Ti2OTe2 [I4/mmm] by DFT (LDA) → volume 20.6 Å³ per atom